Calculated properties

Compound & Theory & Remark & Result \\
\hline
LaBO3 (101) (Pnma) covered by ZnO (10-10) (P6_3mc) & r2SCAN+rVV10 & - & interfacial work of separation 1.11 J/m2; minimum distance across the interface d_min 1.99 angstrom; interface dipole potential step ΔV 0.87 eV \\
Os (0001)/Pd2Si (10−11) & r2SCAN+rVV10 & - & interfacial work of separation 3.52 J/m2; work of adhesion (capped at twice the metal surface energy) 3.52 J/m2; Young–Dupré contact angle 92 degrees; equilibrium interface separation d_eq 1.92 angstrom \\
AlSb (110) (F-43m) covered by LiTl (110) (Pm-3m) & r2SCAN+rVV10 & this method failed a lab check: work of separation & interfacial work of separation 0.96 J/m2 \\
BN (0001) (P6_3/mmc) covered by MgO (100) (Fm-3m) & r2SCAN+rVV10 & - & interfacial work of separation 0.39 J/m2; minimum distance across the interface d_min 3.00 angstrom; interface dipole potential step ΔV 0.13 eV \\
R-3m RbPrSe2(0001) on C2/c ZrMo2O8(20-1) & r2SCAN+rVV10 & - & interfacial work of separation 0.34 J/m2; minimum distance across the interface d_min 2.80 angstrom; interface dipole potential step ΔV -3.06 eV \\
Pt (111) (Fm-3m) covered by ZrTe (10-11) (P-6m2) & r2SCAN+rVV10 & - & interfacial work of separation 3.83 J/m2; minimum distance across the interface d_min 2.53 angstrom; contact potential difference V_CPD -2.65 eV \\
Pb3O4 (110) (Pbam) covered by YSi2 (11-20) (P6/mmm) & r2SCAN+rVV10 & this method failed a lab check: work of separation & interfacial work of separation 1.30 J/m2 \\
MgAl2O4 (100) (Fd-3m) covered by Al2O3 (100) (C2/m) & r2SCAN+rVV10 & - & interfacial work of separation 1.20 J/m2; minimum distance across the interface d_min 1.84 angstrom \\
CdSiAs2 (101) (I-42d) covered by NdHg (100) (Pm-3m) & r2SCAN+rVV10 & this method failed a lab check: work of separation & interfacial work of separation 2.30 J/m2 \\
Au (001)/Nb2C (01−11) & r2SCAN+rVV10 & - & interfacial work of separation 3.10 J/m2; work of adhesion (capped at twice the metal surface energy) 2.79 J/m2; Young–Dupré contact angle 0 degrees; equilibrium interface separation d_eq 2.04 angstrom \\
Ga2AsP (100) (P-4m2) [zincblende (110)] covered by HgCdTe2 (100) (P-4m2) [zincblende (110)] & r2SCAN+rVV10 & - & interfacial work of separation 0.58 J/m2; minimum distance across the interface d_min 2.48 angstrom; interface dipole potential step ΔV -0.05 eV \\
GeSb2Te4 (0001) (R-3m) covered by SrMg2Sb2 (0001) (P-3m1) & r2SCAN+rVV10 & - & interfacial work of separation 0.40 J/m2; minimum distance across the interface d_min 3.02 angstrom; interface dipole potential step ΔV -0.07 eV \\